First-principles data

Ti diffusion along the coincidence interface of Ru(0001) with Al-terminated α-Al2O3(0001), 3:1 lattice match, 30° rotation, strains of -1.6% and -1.6% in Al₂O₃ by r²SCAN (remark: this method missed its lab check; an idealized interface; the cell's two interfaces act on each other across the thin layer) → substitutional Ti energy relative to the most stable Ti site there 0.00 eV, relative energy of the substitutional Ti–vacancy pair on Ru sites, referenced to the most stable Ti state there 1.11 eV, relative stability of the Ti interstitial/interstitialcy (energy above the lowest-energy Ti state there) 2.80 eV
Ti diffusion along the Σ3 (110) twist grain boundary in bcc Mo by RPBE (remark: the same calculation in r2SCAN missed its lab check) → substitutional Ti energy relative to the most stable Ti site there 0.00 eV, relative energy of the substitutional Ti–vacancy pair on Mo sites, referenced to the most stable Ti state there 2.44 eV